{"compound": "HfZr2NiSi4", "space_group": "Pm, #6", "method": "r2SCAN", "mean distance from the Zr site to its 9 nearest neighbours [Å]": 2.820}